Calculated properties

HSE06 hybrid DFT run on rhombohedral O3SnTi in R-3, rhombohedral finished: magnetic moment = 0.0 μB/atom
r2SCAN meta-GGA run on tetragonal C9Mo2Ta3Zr6 in I4/mmm, tetragonal finished: volume = 13 Å³/atom